r2SCAN+U gives copper aluminate in I41/amd, No. 141 a K0 of 206 GPa.

r2SCAN predicts that CrH2 in I4/mmm has a shear modulus of 63 GPa and a Young's modulus of 155 GPa.

r2SCAN+rVV10 predicts that GeO6Ti2 in P42/mnm, No. 136 has a V/N of 10.0 A^3/atom.

r2SCAN predicts that BCo2Fe in Pnma, No. 62 has a total magnetic moment per atom of 1.39 μ_B/atom.

r2SCAN gives La3Au5Si2 in P4/mmm a ΔHf of -0.64 eV per atom.

HSE06 gives LiGe2P3 in Cmc21 a calculated bandgap of 1.71 eV.

r2SCAN predicts that Mg4O5Sr in Pmmn, No. 59 has a calculated direct gap Eg^dir of 3.79 eV.

r2SCAN gives AlGaTiV5 in Cmmm, No. 65 a site magnetic moment (max.) of 1.30 μB, a magnetization of 0.00 T, a Fermi-level spin polarization magnitude of 0.00 % and a ferromagnetic stabilization energy relative to the lowest competing magnetic order of -47 meV per magnetic atom.

r2SCANh gives AlCaO6Ta2 in Pmmm, No. 47 a calculated bandgap of 0.65 eV.

r2SCAN predicts that C4GeLa4Mn8Si3 in Pmm2, No. 25 has a ΔHf of -0.40 eV per atom.

r2SCAN predicts that Fe2B3 in Cmcm (temperature: 300) has a four-phonon contribution to the total scattering rate of heat-carrying phonons at room temperature (BTE, r2SCAN) of 10.0 % and a phonon MFP at 50% of cumulative κL at room temperature from the Boltzmann transport equation with r2SCAN of 43.3 nm.

r2SCAN predicts that BMg7 in P-3m1, No. 164 has a total magnetic moment per atom of 0.00 μ_B/atom.

r2SCAN+U predicts that Gd2O5V in P21/m, No. 11 has a calculated bandgap of 1.77 eV.

r2SCAN gives Ge3O5 in Pmmn, No. 59 a calculated direct gap Eg^dir of 3.30 eV.

r2SCAN+rVV10 predicts that Ir2Te6W in C2/c, No. 15 has a total magnetic moment per atom of 0.00 μ_B/atom.

r2SCAN+rVV10 gives CaPo4Y2 in P2/m, No. 10 a total magnetic moment per atom of 0.00 μ_B/atom.